DFT results

Within DD-PBE0, GeHfO8Zr2 (No. 82) is found to have a calculated band gap of 6.15 eV. Within DFT-HSE06, GeS4Sr2 (No. 11) is found to have a calculated band gap of 3.48 eV.